compound & theory & remark & log10 of the backward rate constant in site⁻¹ s⁻¹ at 300 °C and unit coverages \\
\hline
O atom transfer from adsorbed MoO$_2$Cl to the Si-terminated (112) surface of tetragonal MoSi$_2$, leaving MoOCl* & harmonic transition-state theory on optB88-vdW//rev-vdW-DF2 & the same calculation in rev-vdW-DF2 missed its lab check on barriers; the saddle has no imaginary mode on a rigid slab & 4.0 \\
AlH(CH3)2I* + TiI3* → Ti(CH3)I3* + AlH(CH3)I* on Al3Ti(110) (Al termination) & harmonic transition-state theory on r²SCAN+rVV10//rev-vdW-DF2 & the same calculation in rev-vdW-DF2 missed its lab check on barriers; may include the slab's own magnetism & 6.7 \\
CH$_2$CHC(O)CHCHCHC* + O* -> CH$_2$CHC(O)CHCCHC* + OH* on Ni (111) & harmonic transition-state theory on rev-vdW-DF2 & this method missed its lab check on barriers & 4.3 \\
the reaction OSiO* → SiO* + O* on Si-terminated C54-TiSi2(111) & harmonic transition-state theory on RPBE//rev-vdW-DF2 & the surface itself rearranges; a lower minimum than the products' lies just after the saddle & 9.0 \\
decomposition of surface-bound AlH$_3$I to surface-bound AlH$_3$ and iodine adatom on Cu(111) & harmonic transition-state theory on optB88-vdW//rev-vdW-DF2 & the same calculation in rev-vdW-DF2 missed its lab check on barriers & 10.5 \\
Si$_3$H$_8$* → SiH$_3$SiH$_2$SiH$_2$* + H* step on the Si-terminated IrSi(011) slab (axes b < a < c) & harmonic transition-state theory on r²SCAN+rVV10//rev-vdW-DF2 & the same calculation in rev-vdW-DF2 missed its lab check on barriers; an adsorbate has partly split; it probably has a faster way to split; no saddle was found on the path & -7.0 \\
reaction MoCp2(NH)* → MoCp(NH)* + (Cp)* on Mo/N-terminated β-Mo2N(001) & harmonic transition-state theory on RPBE//rev-vdW-DF2 & the barrier may be far too high, as the path may not begin at the reactant's lowest pose & -0.8 \\
surface reaction AlH(N(CH$_3$)$_2$)(ads) → Al(N(CH$_3$)$_2$)(ads) + H(ads) on CoAl(110) with Al/Co termination & harmonic transition-state theory on optB88-vdW//rev-vdW-DF2 & the same calculation in rev-vdW-DF2 missed its lab check on barriers & 12.0 \\
surface reaction Mo(PF$_2$)$_2$(PF$_3$)$_2$_ads → Mo(PF$_2$)$_2$(PF$_3$)_ads + PF$_3$_ads over Mo(110) & harmonic transition-state theory on r²SCAN+rVV10//rev-vdW-DF2 & the same calculation in rev-vdW-DF2 missed its lab check on barriers; a ligand is bound by another atom than usual; only an estimate, as no saddle converged & 3.6 \\
dissociation step *SiClN(CH$_3$)$_2$ → *N(CH$_3$)$_2$ + *SiCl on the (111) facet of NiSi terminated by both Ni and Si & harmonic transition-state theory on RPBE//rev-vdW-DF2 & the saddle has no imaginary mode on a rigid slab; the barrier may be too low, as DFT didn't follow the whole path & 3.5 \\
the reaction Ru(C2H5)Cl3* + H* → RuCl3* + C2H6* on Al-terminated RuAl(100) & harmonic transition-state theory on r²SCAN+rVV10//rev-vdW-DF2 & the same calculation in rev-vdW-DF2 missed its lab check on barriers; a bond is so stretched that an adsorbate may be little more than its pieces & 10.0 \\
decomposition of surface-bound SiH$_3$ to surface-bound SiH$_2$ and hydrogen adatom on Ru(10-11) & harmonic transition-state theory on RPBE//rev-vdW-DF2 & - & 10.9 \\